Simulation summary

At the r2SCAN level, HgSn4 (P6/mmm) shows a total magnetic moment per atom of 0.0 μB per atom.

According to r2SCAN+U, AlTiO3 (C2) has a modulus of rigidity of 106 GPa and an elastic modulus of 273 GPa.

According to HSE06+D3, ScSb (F-43m) has a total magnetic moment per atom of 0.0 μB per atom.

At the Boltzmann equation in r2SCAN+rVV10, with Hg's mass set to 112.4 level, ordered Hg0.5Cd0.5S (P-4m2) (temperature: 300, mass of: Hg, mass: 112.4) shows a relative coherence contribution to the lattice thermal conductivity at 300 K (BTE, r2SCAN, one element's mass changed) of 9.95 %, a r2SCAN BTE 4ph share of heat-carrying phonon scattering at T = 300 K with mass substitution on one element of 52.1 %, a Λ50 at 300 K (phonon BTE, r2SCAN, mass of one element changed) of 5.3 nm, a BTE-calculated LTC along the a axis at 300 K using r2SCAN with one element assigned a different mass of 1.24 W/(m K), a b-axis lattice thermal conductivity at 300 K (BTE, r2SCAN) with the atomic mass of one element changed of 1.24 W/(m K) and a r²SCAN Boltzmann transport lattice thermal conductivity κ_lat along c at 300 K with an artificial mass for one element of 1.05 W/(m K).

At the optB86b-vdW level, PbF4 (lead(IV) fluoride) (I4/mmm) shows a D_calc of 6.27 g/cc and a decomposition energy (negative if stable) of 27 meV atom⁻¹. In experiments on PbF4 (I4/mmm), the density is 6.7 g/cm³ (tetragonal, 298 K).

According to r2SCAN, Mn10FeGe9N20 (I-4) has a bulk modulus of 165 GPa.

At the r2SCAN level, CdInGaGeN4 (Pc) shows a modulus of rigidity of 77 GPa and an elastic modulus of 201 GPa.

According to G0W0 with spin-orbit coupling, Sr4Bi2Te (I-42d) has a theoretical bandgap energy of 1.4 eV.

According to r2SCAN, of the electrons alone, at long wavelengths, La2BeO4 (Pnma) has a double refraction of 0.012 and a refractive index n of 1.933.

According to G0W0 from r2SCAN, HgTiO3 (mercury titanate) (R-3) has an electron complexity factor (G0W0) of 1.4, a G0W0 electron effective mass along the lightest direction of 0.30 m_0, a largest principal electron effective mass (G₀W₀) of 1.40 m_0, an assured electron Fermi-surface complexity factor Nv*K* at the G₀W₀ level of 1.4 and an assured DOS mass md* for electrons from G₀W₀ of 0.78 m_0.

According to r2SCAN, the (311) surface of InS (Fm-3m) (remark: perhaps lowered by a distortion) has a specific surface energy of 0.1 J/m2.

At the r2SCAN level, the (210) surface of LiAuAl2 (Fm-3m) shows a vacuum work function of 3.6 eV.